Calculated properties

With r2SCAN+rVV10, we obtain for a surface Ir atom (bonded to 9 Ir, and to Al of the adsorbate; 1.2 Å below the adsorbate-free surface's top heavy atom) beside reacted AlHMe2 (split into CH3Al (on Ir and O), H (on Ir) and CH3 (on O)) on Ir(111), with a quarter layer of O in fcc hollows (2×2) (coverage 0.98 per nm²) (remark: other products may be lower) a smallest bonded Ir–Ir distance of 2.63 Å, a max. Ir-Ir bond distance of 2.78 Å and a length of the Ir-Al bond to the adsorbed species of 2.50 Å.